## trigonal HgAs$_2$ in P$\bar{3}$m1, (0001)-oriented surface, terminated by a half-occupied layer of Hg, with As beneath
r2SCAN+rVV10 results
calculated band gap at the surface: 0.23 eV

## orthorhombic MgTa$_2$N$_4$ in Cmcm, (130)-oriented surface, N-terminated, with Mg beneath
r2SCAN results
calculated band gap at the surface: 0.78 eV

## Ca2B2O5 in P212121, (100) surface, ending in CaO2 (out of Ca2BO4) over B, half a plane of O, BO (out of Ca2BO4), Ca2O3 (out of Ca2BO4), B, half a plane of O, CaBO2 (out of Ca2BO4) and Ca2BO4
r2SCAN results
calculated band gap at the surface: 4.65 eV

## orthorhombic V$_2$Te$_2$O$_9$ in Fdd2, (010)-oriented surface, O-terminated, with O and V beneath
r2SCAN results
calculated band gap at the surface: 2.53 eV

## cubic cesium tin(IV) iodide (Cs$_2$SnI$_6$) in Fm$\bar{3}$m, (111)-oriented surface, CsI$_3$-terminated, with Sn beneath
r2SCAN+rVV10 results
calculated band gap at the surface: 0.26 eV

## tetragonal K$_2$Na(NH$_2$)$_3$ in P4$_2$/m, (112)-oriented surface, terminated by 2 H (out of NH$_4$), with a half-occupied layer of K, NH$_2$ (out of NH$_4$) and N beneath
r2SCAN results
calculated band gap at the surface: 2.48 eV

## wurtzite-derived Zn$_3$WN$_4$, (010)-oriented surface, Zn$_2$N$_2$-terminated, with ZnWN beneath
r2SCAN results
calculated band gap at the surface: 2.82 eV

## BaMg2Ti2O7 in Imm2, (010) surface, ending in half a plane of BaO over TiO2
r2SCAN results
calculated band gap at the surface: 2.28 eV

## CaTiN2 in Pmmn, (001) surface, ending in Ca over N
r2SCAN results
calculated band gap at the surface: 1.09 eV

## orthorhombic HfSiTe$_4$ in Cmc2$_1$, (010)-oriented surface, Te-terminated, with Te and Te beneath
r2SCAN+rVV10 results
calculated band gap at the surface: 0.54 eV

## Nd2US5 (011) in Pnma, top layer Nd, then S
r2SCAN results
remark: 4f levels left out
calculated band gap at the surface: 0.25 eV

## rhombohedral LuCuO$_2$ in R$\bar{3}$m, (01$\bar{1}$2)-oriented surface, O-terminated, with LuCu beneath
r2SCAN results
calculated band gap at the surface: 2.58 eV

## Bi3SbS6 in P21/m, (10-1) surface, ending in S over Bi
r2SCAN+rVV10 results
calculated band gap at the surface: 1.20 eV

## orthorhombic Ca$_3$MnN$_3$ in Cmcm, (111)-oriented surface, Ca-terminated, with Ca and N beneath
r2SCAN results
calculated band gap at the surface: 0.35 eV

## monoclinic YSc$_3$O$_6$ in P2$_1$/m, (001)-oriented surface, O-terminated, with ScO beneath
r2SCAN results
calculated band gap at the surface: 3.19 eV

## hexagonal K$_6$HgSe$_4$ in P6$_3$mc, (11$\bar{2}$0)-oriented surface, K-terminated, with KSe beneath
r2SCAN+rVV10 results
calculated band gap at the surface: 1.70 eV

## tetragonal Gd$_2$NiO$_4$ in I4/mmm, (103)-oriented surface, terminated by a half-occupied layer of O, with O and Gd beneath
r2SCAN+U results
calculated band gap at the surface: 1.78 eV

## monoclinic MnGe$_2$F$_6$ in P2$_1$/c, (010)-oriented surface, Ge-terminated, with F, F and F beneath
r2SCAN+U results
calculated band gap at the surface: 4.35 eV

## monoclinic BaCoN$_3$ in C2/m, (11$\bar{1}$)-oriented surface, N-terminated, with N and N beneath
r2SCAN results
calculated band gap at the surface: 0.53 eV

## orthorhombic Ca$_3$Zr$_2$O$_7$ in Cmcm, (311)-oriented surface, terminated by a half-occupied layer of O, with 2 Ca, a half-occupied layer of O and O beneath
r2SCAN results
calculated band gap at the surface: 3.88 eV

## trigonal Sr$_5$Ta$_4$O$_{15}$ in P$\bar{3}$c1, (10$\bar{1}$0)-oriented surface, O-terminated, with Sr$_2$TaO$_2$ beneath
r2SCAN results
calculated band gap at the surface: 3.69 eV

## tetragonal SrZnAsF in P4/nmm, (101)-oriented surface, As-terminated, with ZnF beneath
r2SCAN results
calculated band gap at the surface: 0.94 eV

## NaAlI4 in Pnma, (011) surface, ending in I over I and I
r2SCAN+rVV10 results
calculated band gap at the surface: 3.95 eV

## cubic cuprous oxide (Cu$_2$O) in Pn$\bar{3}$m, (111)-oriented surface, O-terminated, with 4 Cu beneath
r2SCAN results
calculated band gap at the surface: 0.79 eV

## stannite Cu$_2$BeSnS$_4$, (001)-oriented surface, terminated by a half-occupied layer of Cu, with 2 S beneath
r2SCAN results
calculated band gap at the surface: 0.34 eV

## 1T-hafnium disulfide, (0001)-oriented surface, S-terminated, with Hf beneath
r2SCAN+rVV10 results
calculated band gap at the surface: 1.33 eV

## hexagonal Ba$_3$FeN$_3$ in P6$_3$/m, (0001)-oriented surface, Ba$_3$FeN$_3$-terminated, with Ba$_3$FeN$_3$ beneath
r2SCAN results
calculated band gap at the surface: 0.04 eV

## orthorhombic Sr$_3$Se$_2$S in Immm, (001)-oriented surface, terminated by a half-occupied layer of SrS, with Sr beneath
r2SCAN+rVV10 results
calculated band gap at the surface: 2.63 eV

## In2O(PO4) in P-1, (01-1) surface, ending in O over O and In
r2SCAN results
calculated band gap at the surface: 2.53 eV

## orthorhombic Cd$_3$TeSe$_2$ in Fdd2, (100)-oriented surface, Cd-terminated, with CdTeSe$_2$ beneath
r2SCAN+rVV10 results
calculated band gap at the surface: 0.99 eV

## tetragonal CaMnSn in P4/nmm, (101)-oriented surface, Ca-terminated, with Mn beneath
r2SCAN results
calculated band gap at the surface: 0.29 eV

## cubic Zn$_4$P$_6$ON$_{12}$ in I$\bar{4}$3m, (100)-oriented surface, terminated by a half-occupied layer of P, with 2 Zn beneath
r2SCAN results
calculated band gap at the surface: 0.90 eV